First-principles data

| Compound | Space group | Case | Method | Volume [Å³ per atom] |
|---|---|---|---|---|
| Mn4VPtC2 | Immm | - | hybrid DFT (HSE06) | 10 |
| YBiS | P4/nmm | - | DFT (r2SCAN) | 26 |
| BaSn2Te3 | P-3m1 | +1.2% uniaxial strain parallel to [0001] | PET-OMat-S (machine-learned potential) | 37 |
| chalcopyrite cadmium tin diphosphide | I-42d | under biaxial strain of +3% in the (001) plane | DFT (PBEsol) | 25 |
| Pd5Ni4 | Immm | -2% uniaxial strain parallel to [100] | SevenNet-0 (machine-learned potential) | 13 |
| double perovskite LiLa2TaO6 | - | - | DFT (PBEsol) | 13 |
| Sb2In2Se3Te3 | R3m | - | r2SCAN+D3(BJ) | 29 |
| YMnFeGe2 | I-4m2 | under biaxial strain of -0.75% in the (001) plane | SevenNet-l3i5 (machine-learned potential) | 16 |